At the r2SCAN level, BaSi₆ [Cmcm, orthorhombic] shows an electrical resistivity along the a axis at 300 K of 13 μΩ·cm, a b-axis resistivity at 300 K of 99 μΩ·cm and a resistivity parallel to c at 300 K of 120 μΩ·cm.
According to r2SCAN, rock-salt LuS [Fm3̄m, cubic] has a mean onsite force constant of the lutetium atoms of 105 N/m and a mean onsite force constant of the sulfur atoms of 154 N/m.
At the r2SCAN+U and HSE06 level, NiW₃(PO₄)₆ [P1, triclinic] (remark: signs depend on the cell's orientation) shows a piezoelectric stress constant (e11) of -0.07 C/m², a piezoelectric stress constant (e12) of 0.07 C/m², a piezoelectric stress constant (e13) of 0.01 C/m², a piezoelectric stress constant (e14) of -0.15 C/m², a piezoelectric stress constant (e15) of 0.05 C/m² and a piezoelectric stress constant (e16) of 0.05 C/m².
At the r2SCAN level, AgAuF₄ [I4/mcm, tetragonal] shows a dν/dP of the highest-wavenumber mode of 2.9 cm-1/GPa, a mode gamma of the highest-energy phonon of 0.27, a smallest Gruneisen parameter of phonon modes at 50 cm-1 and above of -0.03 and a B of 52 GPa.